Calculated properties

Formula & Space group & Functional & Electronic permittivity in PBEsol \\
\hline
orthorhombic lutetium tungstate & Pba2 & PBEsol, on the structure from r2SCANh & 3.38 \\